Computed values

Li4Al3Ge3O12Br [P-43n] by r2SCAN → average vibrational frequency of the lithium atoms 346 cm⁻¹, average vibrational frequency of the aluminum atoms 486 cm⁻¹, average vibrational frequency of the germanium atoms 303 cm⁻¹, average vibrational frequency of the oxygen atoms 498 cm⁻¹, average vibrational frequency of the bromine atoms 72 cm⁻¹
BaYCuTe3 [Cmcm] by r2SCAN+rVV10 → average vibrational frequency of the barium atoms 78 cm⁻¹, average vibrational frequency of the yttrium atoms 131 cm⁻¹, average vibrational frequency of the copper atoms 101 cm⁻¹, average vibrational frequency of the tellurium atoms 103 cm⁻¹
B8O [Cm] by r2SCAN → average vibrational frequency of the boron atoms 752 cm⁻¹, average vibrational frequency of the oxygen atoms 645 cm⁻¹
tetragonal VAlSbO₆ [P4₂nm] by r2SCAN+U → average vibrational frequency of the aluminum atoms 397 cm⁻¹, average vibrational frequency of the vanadium atoms 327 cm⁻¹, average vibrational frequency of the antimony atoms 240 cm⁻¹, average vibrational frequency of the oxygen atoms 499 cm⁻¹
rhombohedral MgCa₄Se₅ [R3̄m] by r2SCAN+rVV10 → average vibrational frequency of the calcium atoms 184 cm⁻¹, average vibrational frequency of the magnesium atoms 183 cm⁻¹, average vibrational frequency of the selenium atoms 131 cm⁻¹
rhombohedral Ni₉Ti₂Zr [R3̄m] by r2SCAN → average vibrational frequency of the zirconium atoms 191 cm⁻¹, average vibrational frequency of the titanium atoms 218 cm⁻¹, average vibrational frequency of the nickel atoms 203 cm⁻¹
monoclinic Ba₂AsP [Cm] by r2SCAN+rVV10 → phonon band center 125 cm⁻¹, Debye temperature from the mean phonon frequency 239 K, largest phonon DOS gap 118 cm⁻¹, zero-point vibrational energy 23.2 meV per atom, isochoric specific heat capacity (298 K) 0.252 J/(g K)
rhombohedral BiYTe₃ [R3m] by r2SCAN+rVV10 → average vibrational frequency of the yttrium atoms 132 cm⁻¹, average vibrational frequency of the bismuth atoms 72 cm⁻¹, average vibrational frequency of the tellurium atoms 95 cm⁻¹